First-principles data

Q: What does rMS-RPBEl give for a neutral Cu-on-Pd antisite in MgY3Pd2CuAl2 (Amm2) (36-atom cell)?
A: The density of states within about 0.4 eV of the Fermi energy is 0.624 states/eV per atom.

Q: What does r2SCAN meta-GGA give for a Ge-on-Cu substitution (Ge_Cu) in orthorhombic SrCuO2 (1/8 substitution)?
A: The density of states within about 0.4 eV of the Fermi energy is 0.191 states/eV per atom.